Calculated properties

## Ti2NbB4 [Imm2]
a learned potential, quasi-harmonic to first order, on a structure that the potential relaxed and DFT didn't results
direction-averaged linear CTE at 300 K (MLIP): 5.1 ppm/°C
average linear CTE (300–1000 K, MLIP): 6.7 ppm/°C
Grüneisen parameter γ at 300 K (MLIP): 1.35
MLIP-predicted isochoric thermal pressure coefficient at 300 K: 3.72 MPa/K
lattice thermal expansion coefficient (1/a)(da/dT) at 300 K with an ML potential: 4.4 ppm/°C
coefficient of thermal expansion in the b direction at 300 K calculated with a machine learning interatomic potential: 6.1 ppm/°C